Computed values

Task: estimate the DFT (r2SCAN) result for LiAsO3 in C2/c.
Answer: calculated density 3.71 g/cm3, decomposition energy ΔEd (compound minus competing phases) 35 meV per atom and atomization energy per atom 4.25 eV/atom
In the lab, it shows a density of 3.66 g/cm³ (single crystal, pycnometry).

Q: What does r2SCAN+rVV10 give for BaRh2Zn3 in Cmcm?
A: The rigidity modulus is 25 GPa and the tensile modulus is 70 GPa.

Task: estimate the DFT (r2SCAN) result for orthorhombic zinc silicon nitride in Pna2₁, orthorhombic.
Answer: electron effective mass for density of states calculations 0.34 m_e, hole density-of-states effective mass 4.13 m_e, smallest splitting between the lowest and next conduction bands near the conduction band minimum 2.01 eV, lightest principal electron mass 0.33 m_e, maximum directional electron effective mass 0.38 m_e and energy of the lowest opposite-spin conduction state above the conduction band minimum 0.00 eV

Q: What does a learned potential, on slabs that it relaxed and DFT didn't give for Hf₆Pb₂Si in P6̄2m, hexagonal?
A: The Wulff-averaged surface energy from slabs optimized by a machine learning interatomic potential without DFT relaxation is 1.97 J m⁻², the surface area share of the dominant form in the equilibrium morphology (slabs relaxed by ML potential, not DFT) is 36.1 %, the flatness of the equilibrium crystal shape from slabs relaxed with a machine-learning potential rather than DFT is 1, the equilibrium crystal shape (ECS) elongation from MLFF-relaxed slabs without DFT relaxation is 1.1 and the Wulff shape sphericity (MLIP-relaxed slabs, no DFT relaxation) is 0.97.

Q: What does DFT (r2SCAN) give for Hf₆CoAl₂ (101̄0) in P6̄2m, hexagonal (no spin)?
A: The work function is 4.14 eV.

Task: estimate the DFT (r2SCAN) result for the (001) surface of UFeGa5 in P4/mmm (remark: on (001), next to Fe and Ga).
Answer: dissociative chemisorption energy of NH₃ with fragments on neighbouring sites at the r²SCAN level -0.71 eV

Q: What does r2SCANh give for wurtzite-derived Zn₃MoN₄?
A: The calculated electronic band gap is 3.21 eV.

Q: What does DFT (r2SCAN) give for rosiaite-type strontium metaantimonate?
A: The calculated density is 5.42 g/cm3, the decomposition energy ΔEd (compound minus competing phases) is -104 meV per atom and the atomization energy per atom is 4.74 eV/atom.

Task: estimate the a search for surface states (r2SCAN+rVV10) result for TlTaS₃ in Pnma, orthorhombic (remark: may differ on a face or cut of like energy; a narrow gap among heavy atoms, without spin-orbit coupling).
Answer: calculated extent of unoccupied surface states into the band gap 0.00 eV, calculated extension of filled surface states into the gap from the valence band edge 0.00 eV and calculated total extent of surface states into the band gap 0.00 eV

Task: estimate the DFT (r2SCAN) result for W₂N (ditungsten nitride) in P6₃/mmc, hexagonal.
Answer: rigidity modulus 141 GPa and tensile modulus 376 GPa
As measured, W2N (fcc, Fm-3m) has a Young's modulus of 388 GPa (N-deficient film, residual compressive stress 1.78 GPa).

Q: What does hybrid DFT (HSE06) give for RbP3O8 in Pc?
A: The calculated direct gap Eg^dir is 6.92 eV and the calculated band gap in the presence of spin-orbit coupling is 6.91 eV.

Q: What does r2SCAN+rVV10 give for SrCdSb in C2/m, monoclinic?
A: The γ (most stable face and termination) is 0.45 J m⁻².

Q: What does DD-RSH-CAM with spin-orbit coupling give for ZnBeSi₂N₄ in Pc, monoclinic?
A: The calculated Eg^dir − Eg (DD-RSH-CAM) is 0.13 eV.

Task: estimate the r2SCAN+rVV10 result for Sn₅SbTe₄ in I4/mmm, tetragonal.
Answer: E_form -0.21 eV/atom

Task: estimate the DFT (PBEsol) result for a dilute Si solute in Ti3MoC3 in Cmcm.
Answer: enthalpy of solution of Si substituting for C 2.40 eV, heat of solution of silicon on the carbon sublattice at the solubility limit 3.88 eV and change in supercell volume on replacing one carbon atom with silicon 11.7 Å³

Q: What does DFT (r2SCAN) give for TcCo2Ga8 in Cmmm?
A: The rigidity modulus is 55 GPa and the tensile modulus is 143 GPa.